Calculated properties

hydroxylated (0001) surface of hexagonal La$_{2}$O$_{3}$ with 10.0 OH groups per nm², surface O atom (bonded to 3 La, and to Hf of the adsorbate; 1.0 Å below the adsorbate-free surface's top heavy atom) beside the adsorbed product of the step O-Hf(C5H5)(NMe2)2* + H2O → O-Hf(C5H5)(NMe2)(OH)* + HNMe2 (earlier: HfCp(NMe2)3 binds at O-H and loses NMe2 as HNMe2), surface concentration Γ = 0.83 nm⁻²
functional: r²SCAN on r²SCAN+rVV10 geometries
remark: one of several forms of this termination; the surface is metastable, as it has a lower form; the product may have lower forms
Q$_{Bader}$ of O (ground state): -1.31 e

monoclinic HfO$_{2}$ (P2$_{1}$/c), pair made of yttrium on the hafnium site and lithium at an interstitial site (Y$_{Hf}$–Li$_{i}$), charge state 0
functional: r2SCAN
atoms-in-molecules (AIM) charge of one oxygen atom 2.9 Å from the defect's center: -1.30 e
atoms-in-molecules (AIM) charge of one oxygen atom 3.0 Å from the defect's center: -1.34 e
atoms-in-molecules (AIM) charge of one oxygen atom 3.3 Å from the defect's center: -1.31 e
atoms-in-molecules (AIM) charge of one oxygen atom 3.4 Å from the defect's center: -1.33 e
atoms-in-molecules (AIM) charge of one oxygen atom 3.5 Å from the defect's center: -1.36 e
average net Bader charge of 2 oxygen atoms at a distance of 3.7 Å from the defect centre: -1.35 e

quartz (SiO$_{2}$) (P3$_{2}$21), pair made of hafnium on the silicon site and potassium at an interstitial site (Hf$_{Si}$–K$_{i}$), charge +1, atom: O with 1 Si at 1.62 Å, 1 Hf at 1.97 Å and 1 K at 2.58 Å, 2.0 Å from the defect
functional: r2SCAN
QTAIM atomic charge of O in the ground state: -1.48 e
Δq$_{Bader}$(O) relative to the pristine bulk: 0.14 e

α-Al2O3 (R-3c), Ga on Al's site next to Hf on Al's site, charge -1, atom: O with 2 Al at 1.77 to 1.78 Å and 1 Hf at 2.03 Å, 2.0 Å from the defect
functional: r2SCAN
QTAIM atomic charge of O in the ground state: -1.54 e
Δq$_{Bader}$(O) relative to the pristine bulk: 0.14 e

monoclinic ZrO$_{2}$, pair made of chlorine on the oxygen site and magnesium on the zirconium site (Cl$_{O}$–Mg$_{Zr}$), defect charge +3, O site with CN = 3, host d(O–Zr) = 2.05–2.16 Å
functional: r2SCAN
atoms-in-molecules (AIM) charge of one oxygen atom 1.3 Å from the defect's center: -0.95 e
atoms-in-molecules (AIM) charge of one oxygen atom 1.7 Å from the defect's center: -0.93 e
atoms-in-molecules (AIM) charge of one oxygen atom 2.4 Å from the defect's center: -1.42 e
average net Bader charge of 2 oxygen atoms at a distance of 2.7 Å from the defect centre: -1.38 e
atoms-in-molecules (AIM) charge of one oxygen atom 2.8 Å from the defect's center: -1.38 e
atoms-in-molecules (AIM) charge of one zirconium atom 3.0 Å from the defect's center: 2.61 e

HfZrO$_{4}$ (Pc), pair made of lanthanum on the hafnium site and nitrogen on the oxygen site (La$_{Hf}$–N$_{O}$), polar o-phase, (001) planes stacked Hf/Zr/Hf/Zr, q = +2, O site with 2 × d(Hf–O) of 2.12–2.24 Å and 2 × d(Zr–O) of 2.15–2.26 Å
functional: r2SCAN
atoms-in-molecules (AIM) charge of one oxygen atom 3.8 Å from the defect's center: -1.30 e
atoms-in-molecules (AIM) charge of one oxygen atom 4.3 Å from the defect's center: -1.30 e
atoms-in-molecules (AIM) charge of one oxygen atom 4.7 Å from the defect's center: -1.34 e
atoms-in-molecules (AIM) charge of one zirconium atom 4.8 Å from the defect's center: 2.68 e
atoms-in-molecules (AIM) charge of one oxygen atom 5.0 Å from the defect's center: -1.35 e
atoms-in-molecules (AIM) charge of one oxygen atom 5.1 Å from the defect's center: -1.31 e